DFT results

At the DFT-LDA level, tetragonal Co6PtMn (P4/mmm, no. 123) (lattice fixed to that of MnFeCo6) (remark: doubtful) shows a density of states within about 0.2 eV of the Fermi level of 1.607 states/eV per atom and a largest spin moment on one atom of 0.664 μB.
According to r2SCAN meta-GGA, In2GaSb3 (P3m1) (-3% uniaxial strain along [0001]) has a density of states within about 0.2 eV of the Fermi level of 0.023 states/eV per atom.
At the rev-vdW-DF2 level, orthorhombic TaTiSiGe (Pmmm, no. 47) (-2% (001) biaxial strain) shows a density of states within about 0.2 eV of the Fermi level of 0.472 states/eV per atom, an energy relative to the unstrained cell of 7.491 meV/atom and a mean in-plane stress, positive in tension of -3.821 GPa.
According to DFT-LDA, a sheet of Mn2PBiS6 has a density of states within about 0.2 eV of the Fermi level of 0.695 states/eV per atom, a spin polarisation near the Fermi level of 21.76 % and a largest spin moment on one atom of 3.370 μB.
At the WC level, hexagonal SnAl (P-6m2, no. 187) (ε_[0001] = -1.5%, uniaxial) shows a density of states within about 0.2 eV of the Fermi level of 0.396 states/eV per atom.
According to r2SCAN meta-GGA, orthorhombic ordered Hf0.8Zr0.2N (Immm, no. 71) (+1% (001) biaxial strain) has a density of states within about 0.2 eV of the Fermi level of 0.283 states/eV per atom, an energy relative to the unstrained cell of 3.520 meV/atom and a mean in-plane stress, positive in tension of 5.135 GPa.
At the SCAN level, hexagonal NbN (P63mc, no. 186) shows a density of states within about 0.2 eV of the Fermi level of 0.251 states/eV per atom and a mean Fermi velocity of 3.248 10⁵ m/s.
At the DFT (PBEsol) level, tetragonal VZrN2 (P4/mmm, no. 123) (ε_[110] = +0.75%, uniaxial) shows a density of states within about 0.2 eV of the Fermi level of 0.744 states/eV per atom, a mean Fermi velocity of 4.160 10⁵ m/s, a spin polarisation near the Fermi level of 35.19 %, a largest spin moment on one atom of 0.745 μB, an energy relative to the unstrained cell of 0.945 meV/atom and a uniaxial stress, positive in tension of 3.861 GPa.
At the DFT (PBE) level, NbSi (Cmmm) shows a density of states within about 0.2 eV of the Fermi level of 0.520 states/eV per atom.
At the DFT (PBE) level, Nb3Sb (Pm-3n) (remark: doubtful) shows a density of states within about 0.2 eV of the Fermi level of 0.490 states/eV per atom.
At the PW91 level, orthorhombic Ni3Pd2RuFe2 (Pmm2, no. 25) (+1.5% (010) biaxial strain) shows a density of states within about 0.2 eV of the Fermi level of 0.957 states/eV per atom, a spin polarisation near the Fermi level of -21.79 % and a largest spin moment on one atom of 3.112 μB.
According to DFT (PBE), a sheet of SnHfSe4 has a density of states within about 0.2 eV of the Fermi level of 0.199 states/eV per atom.
According to DFT (PBEsol), LiVO2 (R-3m) (-3% uniaxial strain along [0001]) has a density of states within about 0.2 eV of the Fermi level of 0.513 states/eV per atom, a mean Fermi velocity of 2.839 10⁵ m/s, an energy relative to the unstrained cell of 6.092 meV/atom and a uniaxial stress, positive in tension of -7.621 GPa.
According to DFT (PBEsol), tetragonal Cd2Na3 (P4/mmm, no. 123) (at a pressure of 2 GPa) has a density of states within about 0.2 eV of the Fermi level of 0.419 states/eV per atom.
At the SCAN level, Mg7Ti (P-6m2) shows a density of states within about 0.2 eV of the Fermi level of 0.520 states/eV per atom, a spin polarisation near the Fermi level of 23.97 % and a largest spin moment on one atom of 1.430 μB.
At the WC level, tetragonal NbHfCN (P4/mmm, no. 123) shows a density of states within about 0.2 eV of the Fermi level of 0.361 states/eV per atom and a mean Fermi velocity of 7.782 10⁵ m/s.
According to DFT (PBE), WC-type MoP (at a pressure of 2.5 GPa) has a density of states within about 0.2 eV of the Fermi level of 0.396 states/eV per atom and a mean Fermi velocity of 6.121 10⁵ m/s.
According to r2SCAN meta-GGA, a sheet of ordered TiS0.5Se1.5 has a density of states within about 0.2 eV of the Fermi level of 0.201 states/eV per atom.
According to r2SCAN meta-GGA, monoclinic ordered Hf0.4Ti0.6N (C2/m, no. 12) (ε_[001] = +2.25%, uniaxial) has a density of states within about 0.2 eV of the Fermi level of 0.383 states/eV per atom, an energy relative to the unstrained cell of 5.963 meV/atom and a uniaxial stress, positive in tension of 8.307 GPa.
According to WC+SOC, fcc Ag has a density of states within about 0.2 eV of the Fermi level of 0.282 states/eV per atom and a mean Fermi velocity of 13.84 10⁵ m/s.
According to LDA (VWN), CrNi3 (R-3m) (-3.6% biaxial strain in the (0001) plane, other dimensions held) has a density of states within about 0.2 eV of the Fermi level of 1.627 states/eV per atom, a mean Fermi velocity of 2.318 10⁵ m/s and a largest spin moment on one atom of 0.000 μB.
According to rSCAN, trigonal CrNbCN (P3m1, no. 156) has a density of states within about 0.2 eV of the Fermi level of 0.488 states/eV per atom and a mean Fermi velocity of 2.723 10⁵ m/s.
At the DFT-LDA level, orthorhombic Pb3Si5 (C222, no. 21) (lattice fixed to that of Pb3Ge5) shows a density of states within about 0.2 eV of the Fermi level of 0.468 states/eV per atom.
At the DFT-LDA level, 3C-CrBaO3 (remark: not the ground state) shows a density of states within about 0.2 eV of the Fermi level of 0.734 states/eV per atom, a spin polarisation near the Fermi level of 83.78 % and a largest spin moment on one atom of 1.697 μB.
At the DFT (PBEsol) level, orthorhombic Al3Ni2Pt (Fmm2, no. 42) (ε_[100] = -1.2%, uniaxial) shows a density of states within about 0.2 eV of the Fermi level of 0.400 states/eV per atom, an energy relative to the unstrained cell of 1.413 meV/atom and a uniaxial stress, positive in tension of -2.705 GPa.
At the PBE+SOC level, Co4HfNbSi4 (Cmmm) shows a density of states within about 0.2 eV of the Fermi level of 0.506 states/eV per atom.
At the DFT (PBEsol) level, tetragonal Pt3Co3Fe2 (P-4m2, no. 115) (lattice fixed to that of Fe2Co3Ni3) (remark: doubtful) shows a density of states within about 0.2 eV of the Fermi level of 1.131 states/eV per atom.
At the r2SCAN meta-GGA level, hexagonal MoN (P63/mmc, no. 194) (strained +4.5% in shear between [11-20] and [1-100]) shows a density of states within about 0.2 eV of the Fermi level of 0.369 states/eV per atom.
At the LDA (VWN) level, PdAuAgIn (F-43m) (+1.5% biaxial strain in the (111) plane, other dimensions held) shows a density of states within about 0.2 eV of the Fermi level of 0.324 states/eV per atom and a mean Fermi velocity of 11.47 10⁵ m/s.
At the DFT (PBEsol) level, orthorhombic V2TiNbSi4 (Pmmm, no. 47) (+1% (010) biaxial strain) shows a density of states within about 0.2 eV of the Fermi level of 0.703 states/eV per atom and a mean in-plane stress, positive in tension of 3.106 GPa.
At the DFT (PBEsol) level, hexagonal Nb2TaZrN4 (P-6m2, no. 187) (ε_[0001] = +3%, uniaxial) shows a density of states within about 0.2 eV of the Fermi level of 0.218 states/eV per atom, an energy relative to the unstrained cell of 16.77 meV/atom and a uniaxial stress, positive in tension of 16.75 GPa.
At the DFT (PBEsol) level, orthorhombic VTiTa2C4 (Pmmm, no. 47) shows a density of states within about 0.2 eV of the Fermi level of 0.375 states/eV per atom.